Simulation summary

| formula | space group | system | theory | remark | result |
|---|---|---|---|---|---|
| BaTiO₃ | I4/m | +2% biaxial strain in the (001) plane, other dimensions held | r2SCAN | - | nearest-neighbor distance averaged over all atoms 1.985 angstrom; minimum distance from O to its nearest neighbors 1.814 angstrom; longest O–neighbour distance in the first coordination sphere 1.989 angstrom |
| A15 V₃Si | Pm3̄n | +1.5% biaxial strain in the (001) plane, other dimensions held | PBEsol | - | nearest-neighbor distance averaged over all atoms 2.396 angstrom; minimum distance from V to its nearest neighbors 2.320 angstrom; longest V–neighbour distance in the first coordination sphere 2.892 angstrom |
| thortveitite-type Mg₂As₂O₇ | C2/m | +2% biaxial strain in the (001) plane, other dimensions held | PBE | - | nearest-neighbor distance averaged over all atoms 1.790 angstrom; minimum distance from Mg to its nearest neighbors 2.114 angstrom; longest Mg–neighbour distance in the first coordination sphere 2.271 angstrom |
| SnSi3 | P3m1 | on the lattice of GeSi3 | PBEsol | - | nearest-neighbor distance averaged over all atoms 2.325 angstrom; ⟨d_NN⟩ (Sn site, 4-fold coordination) 2.452 angstrom |
| MgZn₄O₅ | P3m1 | +1% biaxial strain in the (0001) plane, other dimensions held | PBEsol | - | nearest-neighbor distance averaged over all atoms 1.986 angstrom; minimum distance from Mg to its nearest neighbors 1.976 angstrom; longest Mg–neighbour distance in the first coordination sphere 1.997 angstrom |
| HgSnSb₂Te₅ | P3m1 | on the lattice of HgGeSb2Te5 | rev-vdW-DF2 | - | nearest-neighbor distance averaged over all atoms 3.044 angstrom; ⟨d_NN⟩ (Sn site, 6-fold coordination) 3.105 angstrom |
| Sn2Ge2SSe7 | Cm | +3% uniaxial strain along [001], other dimensions held | PBE+D3(BJ) | - | nearest-neighbor distance averaged over all atoms 2.607 angstrom; minimum distance from Sn to its nearest neighbors 2.635 angstrom; longest Sn–neighbour distance in the first coordination sphere 2.745 angstrom |
| NiRu | P4/mmm | on the lattice of NiFe | PBE | - | nearest-neighbor distance averaged over all atoms 2.513 angstrom; ⟨d_NN⟩ (Ru site, 12-fold coordination) 2.520 angstrom |
| Cd₄Se₃S | Pm3̄m | on the lattice of Sn4Se3S | PBE | - | nearest-neighbor distance averaged over all atoms 2.997 angstrom; ⟨d_NN⟩ (Cd site, 6-fold coordination) 2.997 angstrom |
| rock salt SnSe | Fm3̄m | on the lattice of PbSe | PBEsol | - | nearest-neighbor distance averaged over all atoms 3.051 angstrom; ⟨d_NN⟩ (Sn site, 6-fold coordination) 3.051 angstrom |
| BN | P6₃/mmc | +1% biaxial strain in the (0001) plane, other dimensions held | rVV10 | - | nearest-neighbor distance averaged over all atoms 1.467 angstrom; minimum distance from B to its nearest neighbors 1.467 angstrom; longest B–neighbour distance in the first coordination sphere 1.467 angstrom |
| In₇GaP₄As₄ | Pmm2 | +1.6% biaxial strain in the (001) plane, other dimensions held | PBE | - | nearest-neighbor distance averaged over all atoms 2.587 angstrom; minimum distance from As to its nearest neighbors 2.539 angstrom; longest As–neighbour distance in the first coordination sphere 2.697 angstrom |
| Sb₄SSe₅ | - | freestanding sheet | PBEsol | - | nearest-neighbor distance averaged over all atoms 2.795 angstrom; z_max − z_min of the atomic positions 6.829 angstrom; unit-cell edge length a 3.968 angstrom; unit-cell parameter b 6.871 angstrom; ⟨d_NN⟩ (Sb site, 6-fold coordination) 2.846 angstrom |
| TiMoSi4 | Amm2 | +3% biaxial strain in the (001) plane, other dimensions held | PBE | - | nearest-neighbor distance averaged over all atoms 2.558 angstrom; minimum distance from Mo to its nearest neighbors 2.658 angstrom; longest Mo–neighbour distance in the first coordination sphere 2.967 angstrom |
| BaCaSi4 | P2/m | on the lattice of BaSrSi4 | PBEsol | - | nearest-neighbor distance averaged over all atoms 2.651 angstrom; ⟨d_NN⟩ (Ca site, 18-fold coordination) 3.629 angstrom |
| CoRu | R3̄m | on the lattice of CoFe | PBEsol | - | nearest-neighbor distance averaged over all atoms 2.473 angstrom; ⟨d_NN⟩ (Ru site, 12-fold coordination) 2.477 angstrom |
| Ru₂AsSe | Pmm2 | on the lattice of Ru2AsS | LDA | - | nearest-neighbor distance averaged over all atoms 2.401 angstrom; ⟨d_NN⟩ (Se site, 6-fold coordination) 2.543 angstrom |
| WTe₂ | - | freestanding sheet | PBE | - | nearest-neighbor distance averaged over all atoms 2.744 angstrom; z_max − z_min of the atomic positions 3.632 angstrom; unit-cell edge length a 3.563 angstrom; ⟨d_NN⟩ (Te site, 3-fold coordination) 2.744 angstrom |
| InAlPSb | Pmm2 | on the lattice of GaAlPSb | PBE | - | nearest-neighbor distance averaged over all atoms 2.460 angstrom; ⟨d_NN⟩ (In site, 4-fold coordination) 2.616 angstrom |
| Sc₃AlB₂N₆ | Amm2 | on the lattice of Ga3AlB2N6 | rev-vdW-DF2 | - | nearest-neighbor distance averaged over all atoms 1.623 angstrom; ⟨d_NN⟩ (Sc site, 3-fold coordination) 1.877 angstrom |
| FeSeO₄ | Cmcm | - | PBEsol | not the ground state; doubtful | nearest-neighbor distance averaged over all atoms 1.785 angstrom; unit-cell parameter b 6.955 angstrom; unit-cell edge length c 5.843 angstrom |
| CdMg3O4 | P-4m2 | - | r2SCAN | doubtful | nearest-neighbor distance averaged over all atoms 2.003 angstrom; unit-cell edge length c 9.441 angstrom |
| GeSi9 | I-4m2 | +1.6% uniaxial strain along [100], other dimensions held | PBEsol | - | nearest-neighbor distance averaged over all atoms 2.367 angstrom; minimum distance from Ge to its nearest neighbors 2.394 angstrom; longest Ge–neighbour distance in the first coordination sphere 2.405 angstrom |
| TaWS3Se | P3m1 | +2% biaxial strain in the (0001) plane, other dimensions held | PBE+D3(BJ) | - | nearest-neighbor distance averaged over all atoms 2.473 angstrom; minimum distance from Ta to its nearest neighbors 2.456 angstrom; longest Ta–neighbour distance in the first coordination sphere 2.589 angstrom |